Simulation summary

Experiment gives unstrained SnO2 (P42/mnm) an electron mass of 0.3 m_e (density-of-states).
Task: estimate the r2SCAN result for rutile SnO2 (P42/mnm) (+3% biaxial strain in the (100) plane).
Answer: mean electron mass 0.19 electron masses